Computed values

1. Si: silicon with 2 Si removed, in charge state −1, structure e5daef: PBEsol E − E_initial -1.29 eV